DFT results

Within HSE06 on r2SCAN geometries, a Ga atom (bonded to 4 O; 3.43 Å from the defect) at an O vacancy (charge 0; the missing O was bonded to 4 Ga; nearest metals Ga at 1.5 Å, Ga at 1.8 Å, Ga at 2.3 Å, Ga at 2.3 Å and Ga at 3.4 Å) in amorphous Ga2O3 (remark: such values missed their lab check; a learned potential made the glass) is found to have a gallium-71 quadrupolar coupling C_Q of -23.9 MHz. Within HSE06-D3//r2SCAN+rVV10, ZnEt2 adsorbed on bare Cu2O(111) (coverage 0.81 per nm², reacted: split into ZnC2H5 (on Cu and O) and C2H5O (with O from the surface, unbound), 1 Zn-C bond opened) (remark: not checked against measurements; other products may be lower) is found to have an adsorption energy of the reacted state relative to the gas-phase molecule (negative if exothermic) of -2.71 eV. gaseous n-C3F7OCF=CF2 (name: perfluoro(propyl vinyl ether)) was studied in PBE0-D3(BJ)//ωB97X-D3(BJ), where its vertical ionisation energy (VIE) equals 10.35 eV and its adiabatic ionisation potential (AIP) equals 9.27 eV. Within RPBE//r2SCAN+rVV10, the etch step (*O)(*Si)(*SiCl)SiCl + HCl(g) → (*O)(*SiCl)SiCl2 + *SiH (HCl breaking the Si-Si back bond; O inserted in one of its back bonds) on chlorine-passivated Si(100)-2×1 surface with one chlorine atom on each dimer atom (1.18 nm² cell) (remark: not checked against measurements) is found to have a pre-reaction adsorption energy (negative = favorable) of 0.06 eV and a reaction energy from separated reactants to product of 0.24 eV. Within PBE0-D3(BJ)//ωB97X-D3(BJ), the gas-phase dissociative ionization e⁻ + nPr → CH3CH2CH⁺ (rearranged) + H + 2 e⁻ (parent molecule: propyl radical) (remark: not checked against measurements) is found to have a 0 K thermochemical threshold energy of 10.86 eV. The band of the Zr-F stretch of F bonded to two Zr (mixed with the antisymmetric Zr-F stretch of F bonded to three Zr; skeletal bend at Zr bonded to five F and three O; 6 modes per cell) on fluorinated monoclinic ZrO2(-111), with 18.0 F per nm² (1.3 nm² cell) was studied in GGA-PBEsol, where its average length of the stretching bonds equals 2.014 Å. a neutral C atom interacting with a neutral Ni atom in vacuum (lowest electronic state found, classical scattering by the repulsive part of the potential, Ni striking C at rest, by laboratory energy) was studied in scalar-relativistic r2SCAN (remark: not checked against measurements), where its cross-section for nuclear stopping at an energy of 589 eV equals 294 eV Å², its cross-section for nuclear stopping at an energy of 1766 eV equals 526 eV Å², its cross-section for nuclear stopping at an energy of 5887 eV equals 841 eV Å² and its cross-section for nuclear stopping at an energy of 17660 eV equals 1040 eV Å². An Al atom (in C4H10Al; bonded to 2 C, and to O and 2 Ir of the surface) of reacted AlEt3 (split into C4H10Al (on Ir and O) and C2H5 (on O)) on (2×2) phase of fcc-site O on Ir(111) at 1/4 ML coverage (coverage 0.98 per nm²) was studied in r2SCAN+rVV10 (remark: other products may be lower), where its distance from Al to its nearest bonded C neighbour equals 1.96 Å, its longest Al–C bond length equals 2.25 Å, its r(Al_ads–O_surf) equals 1.79 Å, its shortest Al–Ir_surf bond distance equals 2.46 Å, its longest Al–Ir bond length to the surface equals 2.62 Å and its vertical offset Δz from the highest non-H atom of the pre-adsorption surface equals 0.9 Å. Within r²SCAN, the asymmetric 42° grain boundary (1 0 0)/(3 2 0) in δ-Ni2Si (remark: may depend on the cell's size) is found to have a Vxs/A of 0.32 Å, a shortest Si-Si contact of 2.59 Å, a shortest Si–Ni interatomic distance of 2.12 Å and a shortest Ni-Ni contact of 2.37 Å. ZrO2:Ti (Pca2₁, Ti on 6.25% of cation sites) ((111) film at 0% biaxial strain, one quasi-random Zr30Ti2O64 cell) was studied in GGA-PBEsol (remark: not checked against measurements), where its orientationally averaged static dielectric constant, clamped cell equals 29.0, its out-of-plane static dielectric constant at fixed strain equals 28.5, its average high-frequency dielectric constant ε∞ equals 5.65, its low-frequency dielectric constant along [100], the long axis, at constant strain equals 24.3, its strain-clamped static dielectric constant εbb equals 31.9 and its ε33^S (static, polar axis c) equals 30.6. Within HSE06-D3(BJ)//r2SCAN+rVV10, the reaction C5H7O2* + H2 → Hacac + H* at a full inhibitor layer of acetylacetone (enol) (bound by Hacac + OH* → C5H7O2* + H2O; 3.6 per nm²) on amorphous Al2O3 film surface with an areal OH density of 7.2/nm² (1.11 nm² cell) (remark: r2SCAN+rVV10 missed its lab check on layers' densities and losses; one patch of a glass that a learned potential made; the slab has a lower form) is found to have an activation barrier from the adsorbed state of 1.73 eV, an energy of the transition state with respect to the separated reactants of 1.57 eV, an adsorbed-product state energy with respect to the isolated reactants of 1.56 eV, a reaction energy to the fully separated products, referenced to the separated reactants of 1.83 eV and a byproduct desorption energy, E_des of 0.27 eV. the reaction TiCpCl3* → TiCpCl2* + Cl* on Si-terminated C49-TiSi2(021) (axes a < c < b) was studied in optB88-vdW//rev-vdW-DF2 (remark: this method puts whole depositions too far uphill; the surface itself rearranges), where its reaction energy E_rxn, non-interacting separate adsorbates equals -1.88 eV. Within rev-vdW-DF2, the band of the bend of NH bonded to Hf and Si (one mode per cell) at the reacting site after the step N-H* + Hf(NEtMe)4 → N-Hf(NEtMe)3* + HNEtMe on α-cristobalite SiO2(101) with 4.9 NH2 per nm² (1.6 nm² cell) (remark: such values missed their lab check in r2SCAN+rVV10; one of several forms of this termination; the product may have lower forms) is found to have a harmonic wavenumber of 1031 cm^-1. An N atom (in C6H18HfN3; bonded to 2 H and Hf; accepting an H bond from N) of the adsorbed product of the step N-Hf(NEtMe)3* + NH3 → N-Hf(NH2)(NEtMe)2* + HNEtMe (earlier: Hf(NEtMe)4 binds at N-H and loses NEtMe as HNEtMe) on β-Si3N4(0001) surface with 6.0 NH2 and 6.0 NH groups per nm² (coverage 0.67 per nm²) was studied in PBEsol ΔSCF on r2SCAN+rVV10 geometries (remark: not checked against measurements; the product may have lower forms), where its ΔEB(N 1s) relative to N bound to 3 H in NH3(g) equals -4.22 eV. Within rev-vdW-DF2 on r2SCAN+rVV10 geometries, one H2O molecule in amorphous fluorinated silicon oxide (SiOF) with 7 at.% fluorine (simulation cell Si36F8O68) (at one cell's lowest site, centred 2.64 Å from the nearest atom of the undisturbed glass, closest contact H to O 1.91 Å) (remark: not checked against measurements; the glass is a bond-switching model) is found to have a gas insertion energy E_ins (w.r.t. the free gas, negative for binding) of -0.40 eV. Within r2SCAN with spin–orbit coupling + Boltzmann transport with a constant mean free path, BaPtSi3 (space group I4mm, No. 107) (r2SCAN structure) (remark: not checked against measurements) is found to have a transverse orbital magnetoresistance Δρ/ρ at Bλ = 100 T nm (averaged over three axes) of 1.3 %, a transverse orbital magnetoresistance Δρ/ρ at Bλ = 1000 T nm (averaged over three axes) of 35 %, a three-axis-averaged longitudinal orbital magnetoresistance at Bλ = 100 T·nm of 0.63 % and a three-axis-averaged longitudinal orbital magnetoresistance at Bλ = 1000 T·nm of 14 %.